First-principles data

NiCoFe (I4mm, tetragonal), neutral Co antisite on the Fe site, simulation box of 27 atoms by DFT (PBEsol) -> density of states within about 0.4 eV of the Fermi level 1.109 states/eV per atom, spin polarisation near the Fermi level -52.91 %, net spin moment of the cell 42.23 μB, largest spin moment on one atom 2.545 μB
BaSrAl8 (C2/m) by MACE-MPA-0 (machine-learned potential) -> volume 23 Å³ per atom
Pb3S2Se (P-1), P substituting for S (site 3 of 3), 1 in 12 by DFT (PBEsol) (remark: doubtful) -> substitution energy 1.6 eV
TaMoS₂Se₂ (P-6m2, hexagonal), Cl substituting for S, substitution level 1/8 by r2SCAN+rVV10 -> density of states within about 0.4 eV of the Fermi level 0.273 states/eV per atom
ordered Mo₀.₅W₀.₅S₂ (Cm, monoclinic), free-standing 2D crystal, 1L by PET-OMat-S+D3(BJ) (machine-learned potential) -> cleavage energy 0.5 J/m²
ordered Mg₀.₅Cd₀.₅Te (R3m, rhombohedral) by PBEsol+D3(BJ) -> computed band gap 1.2 eV
ordered Hf₀.₅Zr₀.₅SeTe (Pm, monoclinic), free-standing 2D crystal, 1L by DFT (PBE) -> work function 4.7 eV
PdK₂F₆ (Fm-3m, cubic) by DFT (PBEsol) -> mean electron mass 1.98 electron masses
In2GaP3 (I-4m2), (100) surface, 10.1 Å film by PBE+D3(BJ) -> ionization potential 5.1 eV
PtSi, (010) slab, with a thickness of about 7 Å by DFT (PBEsol) -> density of states within about 0.2 eV of the Fermi level 0.380 states/eV per atom
ZnSnTe₂ (R3m, rhombohedral) by MACE-MPA-0+D3(BJ) (machine-learned potential) -> elastic constant C44 9.52 GPa, Poisson's ratio (Hill average) 0.299
CrSiTe₃ (R-3, rhombohedral), free-standing 2D crystal, 3-layer stack by DFT (PBE) -> net moment 0.6 μB per atom